DFT results

At the r2SCAN+rVV10 level, orthorhombic GaSeF [Pnnm] shows a calculated direct band gap of 3.07 eV.